Q: What does GGA-PBEsol give for neutral interstitial tellurium in Pb2 Se1 Sn1 Te2 (P3m1, No. 156) (relative to the pure elements, supercell of 24 atoms)?
A: The defect formation energy is 2.57 eV.

Task: estimate the r2SCAN+SOC result for Al3 Hf2 W1 (R-3m, No. 166).
Answer: computed band-gap energy 0.00 eV

Task: estimate the r²SCAN result for the (10-11) face of F6 Mg2 Sr1 (P-31m, No. 162) (13.6 Å thick layer) (remark: doubtful: it includes the strain energy of another functional's geometry).
Answer: surface energy 0.62 J/m²

Task: estimate the HSE result for the (110) surface of Ta3In (P4/mmm) (9.6 Å film).
Answer: work function Φ 4.84 eV